Calculated properties

DFT-HSE06 predicts that the (110) surface of W5RuIr4 (P4/mmm) (7.8 Å film) (remark: doubtful: it includes the strain energy of another functional's geometry) has a surface energy of 3.8 J/m².
DFT-PBEsol predicts that YB₂C(010) (Pbam, orthorhombic) (10.2 Å thick layer) has a surface energy of 3.0 J/m².
r2SCAN+D4 predicts that MgBi₂F₁₂ (P-1, triclinic) has a mean electron mass of 1.02 electron masses.
DFT-r2SCAN predicts that a neutral vacant S site (VS) (site 1 of 8) in a sheet of PtSnNb₂S₈ (36-atom supercell) (remark: doubtful) has a work function of 5.3 eV.